Simulation summary

- H-adsorbed Al(111) (θ = 3.6 H/nm², initially adsorbate-free surface), reaction H(g) → H(surface), 0.83 nm² cell: RPBE//r²SCAN+rVV10 (remark: r2SCAN+rVV10 missed its lab check) mean differential reaction energy over the range from zero to this coverage -1.92 eV
- I-adsorbed Cu(100) (θ = 7.9 I/nm², initially adsorbate-free surface), reaction HI(g) → I(surface) + 1/2 H2(g), 1.01 nm² cell: rev-vdW-DF2//r²SCAN+rVV10 (remark: r2SCAN+rVV10 missed its lab check; a rebuilt layer, which a real surface needn't reach) mean differential reaction energy over the range from zero to this coverage -1.43 eV